DFT results

We ran DFT-r2SCAN on Au6ZrY in Pmm2, No. 25 and found that its Y-site Vzz is -1.65 ×10²¹ V/m², its asymmetry parameter η of the Y EFG tensor is 0.21, its Zr-site Vzz is -0.86 ×10²¹ V/m², its asymmetry parameter η of the Zr EFG tensor is 0.36, its Zr NQCC (absolute value) is 3.64 MHz and its Zr NQR frequency ν_NQR (highest line) is 1.07 MHz.